Calculated properties

r2SCAN meta-GGA gives monoclinic NaSi10As4 in C2/m a calculated electronic band gap of 0.00 eV.

HSE06 hybrid DFT predicts that monoclinic aluminum rhodium fluoride (AlRhF6) in P21/c has a calculated electronic band gap of 3.59 eV.

r2SCAN meta-GGA predicts that trigonal GeSi2O6 in P32 has a calculated electronic band gap of 5.33 eV.

HSE06 hybrid DFT predicts that rhombohedral Ga2Ge2AsTe in R-3m has a calculated electronic band gap of 0.66 eV.